Task: estimate the PW91 result for CuCoNiAl (F-43m) (remark: not the ground state).
Answer: average DOS within approximately ±0.2 eV of the Fermi level 1.258 states/eV per atom, average Fermi velocity 2.303 10⁵ m/s, spin polarization near the Fermi level -60.91 % and largest local magnetic moment (spin contribution) 0.880 Bohr magnetons

Task: estimate the r²SCAN result for C16 Zr2Ni (I4/mcm).
Answer: average DOS within approximately ±0.2 eV of the Fermi level 0.942 states/eV per atom

Q: What does r²SCAN give for CeAgSb2 (P4/nmm) (remark: doubtful)?
A: The average DOS within approximately ±0.2 eV of the Fermi level is 1.048 states/eV per atom and the spin polarization near the Fermi level is 82.68 %.

Q: What does LDA give for ordered Au2Ge0.5Si0.5Sb2 (Amm2)?
A: The average DOS within approximately ±0.2 eV of the Fermi level is 0.374 states/eV per atom.

Q: What does PBEsol give for a sheet of FeBr2 (both in-plane lattice constants changed by +1%)?
A: The average DOS within approximately ±0.2 eV of the Fermi level is 0.894 states/eV per atom, the spin polarization near the Fermi level is -100 %, the largest local magnetic moment (spin contribution) is 3.456 Bohr magnetons, the ΔE vs. the undeformed cell is 1.077 meV per atom and the average in-plane stress (tensile positive) is 0.491 N/m.

Task: estimate the r²SCAN result for ReFeAs (P-62m) (at 10 GPa).
Answer: average DOS within approximately ±0.2 eV of the Fermi level 0.523 states/eV per atom, spin polarization near the Fermi level -15.66 % and largest local magnetic moment (spin contribution) 1.231 Bohr magnetons

Task: estimate the PBE result for PtCo2Ni (P4/mmm).
Answer: average DOS within approximately ±0.2 eV of the Fermi level 1.049 states/eV per atom, average Fermi velocity 3.207 10⁵ m/s, spin polarization near the Fermi level -67.91 %, largest local magnetic moment (spin contribution) 1.806 Bohr magnetons, ħω_p (directional average) 6.539 eV and intraband plasma frequency ωp (E ∥ ab) 6.536 eV

Q: What does PBE give for D022 VNi3?
A: The average DOS within approximately ±0.2 eV of the Fermi level is 0.664 states/eV per atom and the average Fermi velocity is 2.732 10⁵ m/s.

Task: estimate the LDA result for InBP2 (R3m).
Answer: average DOS within approximately ±0.2 eV of the Fermi level 0.103 states/eV per atom

Q: What does r²SCAN give for Li4BaMgSi2 (Pmm2) (-3.6% (100) biaxial strain) (remark: doubtful)?
A: The average DOS within approximately ±0.2 eV of the Fermi level is 0.099 states/eV per atom.

Task: estimate the r²SCAN result for Ge2SiC (Cm).
Answer: average DOS within approximately ±0.2 eV of the Fermi level 0.039 states/eV per atom

Task: estimate the r²SCAN result for PdNi3GeSi3 (Pm).
Answer: average DOS within approximately ±0.2 eV of the Fermi level 0.304 states/eV per atom

Task: estimate the RPBE result for CaHfAg2Sn4 (P4/mmm) (-0.5% uniaxial strain along [110]).
Answer: average DOS within approximately ±0.2 eV of the Fermi level 0.412 states/eV per atom

Task: estimate the RPBE result for AuInSn (F-43m) (at the lattice parameters of PtInSn).
Answer: average DOS within approximately ±0.2 eV of the Fermi level 0.317 states/eV per atom and average Fermi velocity 11.10 10⁵ m/s

Q: What does PBE+D3(BJ) give for Sr2CuO2I2 (I4/mmm) (-2.4% [110] uniaxial strain, lateral dimensions fixed) (remark: doubtful)?
A: The average DOS within approximately ±0.2 eV of the Fermi level is 0.137 states/eV per atom.

Task: estimate the vdW-DF-cx result for SnPb4Ge5 (Imm2).
Answer: average DOS within approximately ±0.2 eV of the Fermi level 0.135 states/eV per atom

Q: What does PBEsol give for ordered Ta0.5Nb0.5C (P3m1) (at the lattice parameters of TaNbN2)?
A: The average DOS within approximately ±0.2 eV of the Fermi level is 0.648 states/eV per atom and the average Fermi velocity is 3.971 10⁵ m/s.

Task: estimate the PBE result for MnSi (P63/mmc).
Answer: average DOS within approximately ±0.2 eV of the Fermi level 0.794 states/eV per atom, average Fermi velocity 3.425 10⁵ m/s, spin polarization near the Fermi level -27.68 %, largest local magnetic moment (spin contribution) 2.574 Bohr magnetons and ΔE relative to P213 723.4 meV per atom
In the lab, MnSi (B20, P213) shows an ordered moment of 0.4 μB (for Mn, approximate, helical ordered state).

Q: What does PBE give for Ni2AsSb (P-6m2) (+3% uniaxial strain along [11-20], other dimensions held)?
A: The average DOS within approximately ±0.2 eV of the Fermi level is 0.573 states/eV per atom, the average Fermi velocity is 5.575 10⁵ m/s, the ΔE vs. the undeformed cell is 7.805 meV per atom and the axial stress under uniaxial loading (tensile positive) is 4.754 GPa.

Q: What does GFN1-xTB (tight binding) give for WS2 (P-3m1)?
A: The average DOS within approximately ±0.2 eV of the Fermi level is 0.378 states/eV per atom, the average Fermi velocity is 4.400 10⁵ m/s and the total energy per atom referenced to the 2H (trigonal prismatic) polymorph is 262.2 meV per atom.

Q: What does r²SCAN give for PtNi3SiGe3 (Pm)?
A: The average DOS within approximately ±0.2 eV of the Fermi level is 0.313 states/eV per atom.

Task: estimate the PBE result for ordered Ta0.5Nb0.5MoP2 (Imm2) (+0.8% (100) biaxial strain).
Answer: average DOS within approximately ±0.2 eV of the Fermi level 0.498 states/eV per atom, ΔE vs. the undeformed cell 2.283 meV per atom and mean biaxial stress (tension positive) 3.167 GPa

Q: What does PBE give for Hf3Zr2C2N3 (Cm) (+3% (100) biaxial strain)?
A: The average DOS within approximately ±0.2 eV of the Fermi level is 0.262 states/eV per atom, the ΔE vs. the undeformed cell is 34.29 meV per atom and the mean biaxial stress (tension positive) is 14.31 GPa.

Task: estimate the BLYP result for LiIn2Sn (Fm-3m).
Answer: average DOS within approximately ±0.2 eV of the Fermi level 0.670 states/eV per atom

Q: What does PW91+SOC give for ordered Hf0.5Ti0.5NbC2 (C2/m)?
A: The average DOS within approximately ±0.2 eV of the Fermi level is 0.328 states/eV per atom.

Q: What does rev-vdW-DF2 give for TaWTe4 (P-6m2) (-1% (0001) biaxial strain)?
A: The average DOS within approximately ±0.2 eV of the Fermi level is 0.587 states/eV per atom, the ΔE vs. the undeformed cell is 2.510 meV per atom and the mean biaxial stress (tension positive) is -1.489 GPa.

Task: estimate the rVV10 result for PtNi3Si4 (Pm) (+2.25% shear, axes [100] and [010]).
Answer: average DOS within approximately ±0.2 eV of the Fermi level 0.325 states/eV per atom, ΔE vs. the undeformed cell 1.998 meV per atom and shearing stress (τ) 2.141 GPa

Q: What does PBE give for LaRu3Si2 (P6/mmm)?
A: The average DOS within approximately ±0.2 eV of the Fermi level is 0.902 states/eV per atom.

Q: What does WC give for Y2RhZn (P4/mmm) (-1.5% biaxial strain in the (001) plane)?
A: The average DOS within approximately ±0.2 eV of the Fermi level is 0.682 states/eV per atom, the ΔE vs. the undeformed cell is 3.724 meV per atom and the mean biaxial stress (tension positive) is -1.845 GPa.

Q: What does PBEsol give for NiAg3 (Pm-3m) (at the lattice parameters of PtAg3) (remark: doubtful)?
A: The average DOS within approximately ±0.2 eV of the Fermi level is 0.535 states/eV per atom and the average Fermi velocity is 4.630 10⁵ m/s.

Task: estimate the PBEsol result for PdAg2ZnAl4 (Amm2) (-0.8% (010) biaxial strain) (remark: doubtful).
Answer: average DOS within approximately ±0.2 eV of the Fermi level 0.227 states/eV per atom and ΔE vs. the undeformed cell 0.404 meV per atom

Q: What does LDA give for MnAsTe3 (C2/m) (at the lattice parameters of MnPTe3)?
A: The average DOS within approximately ±0.2 eV of the Fermi level is 0.469 states/eV per atom and the largest local magnetic moment (spin contribution) is 3.016 Bohr magnetons.